Calculated properties

* non-crystalline In–Ga–Zn oxide with [In]:[Ga]:[Zn] = 2:1:1, O atom (bonded to 3 In; 3.08 Å from the defect) at interstitial H (charge -1; as a hydroxyl; nearest metals Zn at 2.5 Å, Zn at 2.6 Å, Ga at 2.7 Å, In at 2.8 Å and Ga at 3.0 Å): r2SCAN meta-GGA (remark: not checked against measurements; a learned potential made the glass; the structure isn't a minimum in HSE06; metals trap two of the electrons, and in HSE06 such forms are almost never as stable as charge +1; includes a lasting rearrangement of the glass; without the cell's charged background, about 0.2 eV higher per unit of positive charge; with the core hole its sign may differ) initial-state O 1s binding-energy shift (relative to its element's mean in the defect-free film) -0.45 eV, initial-state O 1s binding-energy shift (relative to the same atom without the defect) -0.18 eV
* methylated amorphous SiO2 (a model of SiOCH), with 2.8 Si-CH3 and 1.4 OH per nm², pyridine adsorbed, 1.45 nm² cell: transition-state theory on HSE06-D3(BJ)//r2SCAN+rVV10 (remark: not checked against measurements; one patch of a glass that a learned potential made; the slab may have a lower form) Arrhenius activation energy of molecular desorption (250 °C) 0.82 eV, log10 of the rate constant of molecular desorption in s⁻¹ (150 °C) 6.7, log10 of the rate constant of molecular desorption in s⁻¹ (250 °C) 8.6, log10 of the rate constant of molecular desorption in s⁻¹ (350 °C) 9.9, log10 of the rate constant of molecular desorption in s⁻¹ (450 °C) 10.8
* Ru [P6<sub>3</sub>/mmc], In_Ru at a basal <a>-type edge dislocation, 1/3⟨11-20⟩(0001) slip system, line direction ξ = ⟨1-100⟩, 1 defect per 9.3 Å of line length: DFT (PBEsol) distance from In to its nearest atom (at the core) 2.59 Å, Löwdin charge of In (at the core) -0.68 e, distance of its best site from the core's centre 1.8 Å, excess Voronoi volume of its best site in the clean core 8.9 %
* low-density amorphous structure of InGaZnO<sub>4</sub> at 5.24 grams per cubic centimetre, Zn atom (bonded to 4 O; to 5 O without the defect; 4.00 Å from the defect) at an O vacancy holding one H (charge +1; as H on metal; the missing O was bonded to 2 In and 1 Ga; nearest metals In at 2.0 Å, Ga at 2.0 Å, In at 2.1 Å, Ga at 3.0 Å and In at 3.5 Å): r2SCAN meta-GGA (remark: not checked against measurements; a learned potential made the glass; without the cell's charged background, about 0.2 eV higher per unit of positive charge; with the core hole its sign may differ) initial-state Zn 1s binding-energy shift (relative to its element's mean in the defect-free film) 0.37 eV, initial-state Zn 1s binding-energy shift (relative to the same atom without the defect) 0.36 eV